Computed values

[r2SCAN] Co4Ga3Ge (P4/mmm), +1% uniaxial strain along [110]: electronic density of states near the Fermi level (within about 0.2 eV) = 0.390 states/eV per atom, degree of spin polarisation around EF = 26.63 %, maximum spin magnetic moment on a single atom = 0.780 Bohr magnetons, strain energy Es = 0.751 meV/atom, applied uniaxial stress (σ > 0 for tension) = 2.018 GPa
[HSE06] Ti₂RhC (P6₃/mmc, #194), cell parameters taken from V₂RhC: electronic density of states near the Fermi level (within about 0.2 eV) = 0.295 states/eV per atom
[r2SCAN] SrFe₂Sb₂ (P3̄m1, #164), cell parameters taken from SrMn₂Sb₂ (remark: doubtful: it relaxed to a cell whose proportions differ from the given one's by over 8%): electronic density of states near the Fermi level (within about 0.2 eV) = 0.776 states/eV per atom, degree of spin polarisation around EF = -49.28 %, maximum spin magnetic moment on a single atom = 3.398 Bohr magnetons
[LDA] MnCo₂Al (Fm3̄m, #225), +1.6% biaxial strain parallel to (001), zero out-of-plane strain: electronic density of states near the Fermi level (within about 0.2 eV) = 0.608 states/eV per atom, Fermi velocity averaged over the Fermi surface = 1.532 10⁵ m/s, degree of spin polarisation around EF = 76.69 %, maximum spin magnetic moment on a single atom = 2.543 Bohr magnetons
[rVV10] GaSnSe₃ (P3̄1m, #162), +1.5% biaxial strain parallel to (0001), zero out-of-plane strain: electronic density of states near the Fermi level (within about 0.2 eV) = 0.126 states/eV per atom, strain energy Es = 4.438 meV/atom, mean in-plane stress (negative in compression) = 1.669 GPa
[PBEsol] Y₂AgGe (Amm2, #38), cell parameters taken from Y₂AgSi: electronic density of states near the Fermi level (within about 0.2 eV) = 0.757 states/eV per atom, Fermi velocity averaged over the Fermi surface = 2.630 10⁵ m/s, free-carrier plasma energy averaged over all directions = 2.524 eV, bulk resistivity × MFP, directional mean = 26.20 10⁻¹⁶ Ω m²
[HSE06] TaNbV4 (F-43m): electronic density of states near the Fermi level (within about 0.2 eV) = 1.319 states/eV per atom
[LDA] AgNiCu₂ (Pmm2, #25): electronic density of states near the Fermi level (within about 0.2 eV) = 0.464 states/eV per atom, Fermi velocity averaged over the Fermi surface = 5.253 10⁵ m/s
[TM] MgTa3C (Pm-3m): electronic density of states near the Fermi level (within about 0.2 eV) = 1.014 states/eV per atom
[LDA] Hf₃Zn (P4/mmm, #123): electronic density of states near the Fermi level (within about 0.2 eV) = 0.951 states/eV per atom, Fermi velocity averaged over the Fermi surface = 3.383 10⁵ m/s
[PBEsol] HfAlC₂ (P4/mmm, #123), uniaxially strained by +2.4% along [001]: electronic density of states near the Fermi level (within about 0.2 eV) = 0.599 states/eV per atom, Fermi velocity averaged over the Fermi surface = 4.367 10⁵ m/s, strain energy Es = 5.503 meV/atom, applied uniaxial stress (σ > 0 for tension) = 6.844 GPa
[optB88-vdW] SrGaN (P4/nmm), -2% uniaxial strain along [100]: electronic density of states near the Fermi level (within about 0.2 eV) = 0.167 states/eV per atom, strain energy Es = 2.149 meV/atom, applied uniaxial stress (σ > 0 for tension) = -1.942 GPa
[r2SCAN+D3(BJ)] TaPtAl (I4mm, #107): electronic density of states near the Fermi level (within about 0.2 eV) = 0.292 states/eV per atom, Fermi velocity averaged over the Fermi surface = 4.490 10⁵ m/s, free-carrier plasma energy averaged over all directions = 3.669 eV, basal-plane Drude plasma energy ħω_p = 3.719 eV, intraband plasma frequency ωp (E ∥ c) = 3.567 eV, bulk resistivity × MFP, directional mean = 20.62 10⁻¹⁶ Ω m²
[PBEsol] Y₂Pt₂Cu (Immm, #71) (remark: doubtful: the average over energy may be far from the value at the Fermi level itself, and can even change the other way): electronic density of states near the Fermi level (within about 0.2 eV) = 0.554 states/eV per atom
[TM] Ti₂NbAu (P4/mmm, #123): electronic density of states near the Fermi level (within about 0.2 eV) = 1.090 states/eV per atom, Fermi velocity averaged over the Fermi surface = 3.284 10⁵ m/s
[r2SCAN+SOC] CaAg₄Zn₂ (I4/mmm, #139): electronic density of states near the Fermi level (within about 0.2 eV) = 0.338 states/eV per atom
[OFR2] NiCu₅Sn₂ (Amm2, #38): electronic density of states near the Fermi level (within about 0.2 eV) = 0.370 states/eV per atom
[r2SCAN] Cu3Al5 (P-6m2), on the lattice of Ag3Al5: electronic density of states near the Fermi level (within about 0.2 eV) = 0.322 states/eV per atom
[HSE06] SrAg₂PbS₄ (I222, #23), cell parameters taken from SrAg₂GeS₄: electronic density of states near the Fermi level (within about 0.2 eV) = 0.331 states/eV per atom
[rVV10] vulcanite cupric telluride (Pmmn, #59) (remark: doubtful): electronic density of states near the Fermi level (within about 0.2 eV) = 0.400 states/eV per atom
[PBEsol] V₂Co (Fmmm, #69): electronic density of states near the Fermi level (within about 0.2 eV) = 1.355 states/eV per atom, Fermi velocity averaged over the Fermi surface = 2.760 10⁵ m/s, G_VRH = 69.39 GPa, Young's modulus (Voigt–Reuss–Hill average) = 188.8 GPa, Poisson's ratio νH in the Hill approximation = 0.361, longitudinal sound velocity vl (polycrystalline) = 6.504 km/s
[LDA] MoPd (Pmma): electronic density of states near the Fermi level (within about 0.2 eV) = 0.802 states/eV per atom, Fermi velocity averaged over the Fermi surface = 3.702 10⁵ m/s
[MS-PBEl] ZrCoNiSi2 (I-4m2): electronic density of states near the Fermi level (within about 0.2 eV) = 0.397 states/eV per atom, degree of spin polarisation around EF = 9.21 %, maximum spin magnetic moment on a single atom = 0.927 Bohr magnetons
[AM05] Ba₂Al₄Si₃Ge (P4̄m2, #115): electronic density of states near the Fermi level (within about 0.2 eV) = 0.357 states/eV per atom